## orthorhombic BiZr₅ [Cmmm]
the RPA on formation and cohesion (on r²SCAN's orbitals) results
remark: from hcp Zr
RPA formation energy: -0.181 eV/atom

## orthorhombic InCa₂ [Pnma]
the RPA on formation and cohesion (on r²SCAN's orbitals) results
remark: from fcc In
RPA formation energy: -0.36 eV/atom